Simulation summary

CrFeP in Pnma by r2SCAN → hole effective mass along [100] 2.0 m_e, effective hole mass parallel to b 2.3 m_e, hole mass parallel to the c-axis 4.2 m_e
CuAlGe2S6 in C2/c by r2SCAN → m* of holes at 15° from the normal to (100) 1.2 m_e, effective hole mass parallel to b 1.5 m_e, hole effective mass at 15 degrees from the crystallographic c direction 11 m_e
C10H6CdN12 in I41/amd by r2SCAN+rVV10 → m* of holes parallel to the (001) plane 14 m_e, hole mass parallel to the c-axis 18 m_e
NaSrPaO4 in Imma by r2SCAN → hole mass parallel to the c-axis 3.4 m_e, effective hole mass parallel to b 7.1 m_e, hole effective mass along [100] 12 m_e
HgRuF5 in C2/c by r2SCAN+rVV10 → m* of holes at 21° from the normal to (100) 1.9 m_e, m*h (16° off [10−1]) 40 m_e
Bi4SnS7 in Cm by r2SCAN+rVV10 → hole effective mass at 2 degrees from the crystallographic c direction 0.46 m_e, effective hole mass parallel to b 0.82 m_e, m* of holes at 2° from the normal to (100) 1.2 m_e
Ag2HgSnSeS3 in Cm by r2SCAN+rVV10 → effective hole mass parallel to b 0.30 m_e, hole mass 5° off the ab-plane normal 0.98 m_e, hole effective mass mh* at 5° from [100] 3.6 m_e
AcIBrF in R3m by r2SCAN+rVV10 → m* of holes parallel to the (001) plane 1.3 m_e, hole mass parallel to the c-axis 16 m_e
Na3PtF7 in Cm by r2SCAN → hole effective mass mh* at 7° from [100] 49 m_e
ordered AgInSe1.5S0.5 in C2 by r2SCAN+rVV10 → hole effective mass along [100] 0.30 m_e, effective hole mass parallel to b 0.86 m_e, hole effective mass perpendicular to the ab plane 1.2 m_e
CsCuO2 in Cmcm by r2SCAN → hole mass parallel to the c-axis 1.2 m_e, hole effective mass along [100] 6.2 m_e, effective hole mass parallel to b 13 m_e
Tl2Pb2Ge2O7 in P-3m1 by r2SCAN → m* of holes parallel to the (001) plane 1.7 m_e, hole mass parallel to the c-axis 3.4 m_e
BaSc2Si3O10 in P21/m by r2SCAN → hole effective mass mh* at 14° from [100] 4.0 m_e, effective hole mass parallel to b 7.2 m_e, hole mass 14° off the ab-plane normal 12 m_e
K2HgSnTe4 in I-42m by r2SCAN+rVV10 → m* of holes parallel to the (001) plane 0.63 m_e, hole mass parallel to the c-axis 1.2 m_e
Cs2K5O2Cl3 in I4/mmm by r2SCAN+rVV10 → m* of holes parallel to the (001) plane 1.4 m_e, hole mass parallel to the c-axis 46 m_e
BaHfSi2O7 in C2 by r2SCAN → m*h (16° off [101]) 1.8 m_e, effective hole mass parallel to b 3.2 m_e, m*h (7° off [10−1]) 10 m_e